{"formula": "O₄ScTa", "sg": "P4̄m2", "xc": "DFT (PBEsol)", "direction-averaged hole mass m_h (harmonic mean) [m_e]": 1.191}
{"formula": "CaTe₄Zn₃", "sg": "Amm2", "xc": "PBEsol+D3", "remark": "doubtful", "direction-averaged hole mass m_h (harmonic mean) [m_e]": 0.625}
{"formula": "TiSiO4", "sg": "P-6m2", "xc": "DFT-LDA", "remark": "doubtful", "direction-averaged hole mass m_h (harmonic mean) [m_e]": 1.666}
{"formula": "ordered WSe₁.₂₅Te₀.₇₅", "sg": "P3m1", "case": "-1.5% [11̄00] uniaxial strain, lateral dimensions fixed", "xc": "r2SCAN+rVV10", "direction-averaged hole mass m_h (harmonic mean) [m_e]": 0.997}
{"formula": "AlB₅P₆", "sg": "Cm", "case": "+1.6% [100] uniaxial strain, lateral dimensions fixed", "xc": "GFN1-xTB (tight binding)", "direction-averaged hole mass m_h (harmonic mean) [m_e]": 0.221, "strain energy E_s [meV atom⁻¹]": 2.786, "uniaxial stress σ (positive in tension) [GPa]": 4.089}
{"formula": "HfZrO4", "sg": "P21/m", "case": "+1.12% shear strain between [001] and [010]", "xc": "DFT (PBE)", "remark": "doubtful", "direction-averaged hole mass m_h (harmonic mean) [m_e]": 1.601}
{"formula": "cubic perovskite I₃PbRb", "case": "same cell size and shape as CsPbI₃", "xc": "r2SCAN meta-GGA", "direction-averaged hole mass m_h (harmonic mean) [m_e]": 0.155}
{"formula": "Y2Sc2AlN5", "sg": "C2/m", "xc": "SCAN", "direction-averaged hole mass m_h (harmonic mean) [m_e]": 0.424}
{"formula": "Cs₂Pt₃S₂Se₂", "sg": "Fmm2", "case": "under uniaxial strain of -3% in the [100] direction", "xc": "DFT (PBEsol)", "direction-averaged hole mass m_h (harmonic mean) [m_e]": 0.999, "strain energy E_s [meV atom⁻¹]": 3.091, "uniaxial stress σ (positive in tension) [GPa]": -1.180}
{"formula": "otavite (CCdO₃)", "sg": "R3̄c", "case": "(0001) biaxial strain, ε = +3%", "xc": "DFT (PBEsol)", "direction-averaged hole mass m_h (harmonic mean) [m_e]": 1.660, "strain energy E_s [meV atom⁻¹]": 10.33, "average of the two in-plane principal stresses (tension taken as positive) [GPa]": 4.942}
{"formula": "HfO₉Sr₃Ti₂", "sg": "P4/mmm", "case": "(001) biaxial strain, ε = +2.25%", "xc": "DFT (PBE)", "remark": "doubtful", "direction-averaged hole mass m_h (harmonic mean) [m_e]": 1.305, "strain energy E_s [meV atom⁻¹]": 13.29}
{"formula": "InGaN2", "sg": "P3m1", "case": "+2.4% biaxial strain in the (0001) plane", "xc": "DFT (PBE)", "remark": "doubtful: the gap is so narrow that the bands may be inverted", "direction-averaged hole mass m_h (harmonic mean) [m_e]": 0.147}